DFT results

atomic H adsorbed on Si-terminated C54-TiSi2(111) precovered with 17.6 Ti per nm², simulation cell of 1.36 nm² in the surface plane by rev-vdW-DF2 (remark: the program warned about an electronic state) -> minimum adsorbate–surface H–Ti distance 1.94 Å